Computed values

r2SCAN predicts that one H atom captured by the Ta monovacancy in Ta4N5 [I4/m, No. 87] (hydrogen with 1 N in its first coordination shell) has a Bader charge of H of 0.49 e and a Bader volume of H of 2.1 Å³.